[DFT-LDA] Cd2SiGeO6 in R-3, R-3 ordering, 100% unlike pairs (remark: doubtful: it includes the strain energy of another functional's geometry): total-energy difference E − E(ordered R3) = 0.986 meV/atom
[DFT-LDA] Li2SiWO6 in R-3, R-3 ordering, 0% unlike pairs (remark: doubtful: it includes the strain energy of another functional's geometry): total-energy difference E − E(ordered R3) = 176.6 meV/atom
[DFT-LDA] BiRh4P3S4 in R3, P1 ordering, 50% unlike pairs (remark: doubtful: it includes the strain energy of another functional's geometry): total-energy difference E − E(ordered R3) = -0.112 meV/atom
[PBEsol+D3(BJ)] SiGeSb2Se6 in R-3, R-3 order with 100% unlike pairs (remark: doubtful: it includes the strain energy of another functional's geometry): total-energy difference E − E(ordered R3) = 0.346 meV/atom
[DFT-LDA] SnZrTiS6 in R-3, R-3 ordering, 0% unlike pairs (remark: doubtful: it includes the strain energy of another functional's geometry): total-energy difference E − E(ordered R3) = -8.285 meV/atom
[HSE06 hybrid DFT] Ni3PtS6 in R-3, R-3 ordering, 12% unlike pairs (remark: doubtful: it includes the strain energy of another functional's geometry): total-energy difference E − E(ordered R3) = 10.47 meV/atom
[r²SCAN+D3(BJ)] SnZrHfSe6 in R-3, R-3 ordering, 0% unlike pairs: total-energy difference E − E(ordered R3) = -18.66 meV/atom
[rev-vdW-DF2] Ge2AlTaO6 in R-3, R-3 ordering, 0% unlike pairs: total-energy difference E − E(ordered R3) = 132.0 meV/atom